DFT results

TiTa₃N₄ (P6̄m2, No. 187) was studied in r²SCAN, where its resistivity ρ at 300 K equals 57.1 uOhm cm.

Ca₃ZnAl₃Cd₂ (P6̄2m, No. 189) was studied in PBEsol, where its resistivity ρ at 300 K equals 19.2 uOhm cm.

Within r²SCAN, Ti₆SiSn₂ (P6̄2m, No. 189) is found to have a resistivity ρ at 300 K of 39.8 uOhm cm.

SrRh₂B₂N (I4/mmm, No. 139) was studied in PBEsol, where its resistivity ρ at 300 K equals 14.0 uOhm cm.

WIr₂ (Cmcm, No. 63) (on the lattice of WNi2) was studied in r²SCAN, where its resistivity ρ at 300 K equals 9.7 uOhm cm.

Cu2SnSb (R3m) was studied in PBEsol, where its resistivity ρ at 300 K equals 15.3 uOhm cm.

Within PBEsol, WMoN2 (P3m1) is found to have a resistivity ρ at 300 K of 55.7 uOhm cm.

YScAg₄ (Cmmm, No. 65) was studied in PBEsol, where its resistivity ρ at 300 K equals 11.9 uOhm cm.

Zr₂AlSi₂ (C2/c, No. 15) was studied in PBEsol, where its resistivity ρ at 300 K equals 27.1 uOhm cm.

BaLaCu₂Zn₂ (P3̄m1, No. 164) was studied in r²SCAN, where its resistivity ρ at 300 K equals 32.3 uOhm cm.

Within r²SCAN, Lu₂SiSe (R3̄m, No. 166) is found to have a resistivity ρ at 300 K of 27.6 uOhm cm.

Within PBEsol, ordered Hf₀.₇₅Zr₀.₂₅N (P4/mmm, No. 123) is found to have a resistivity ρ at 300 K of 11.7 uOhm cm.